DFT results

* Ga3 Rh1 Sc3 (space group C2/m): r2SCAN C46 -3.0 GPa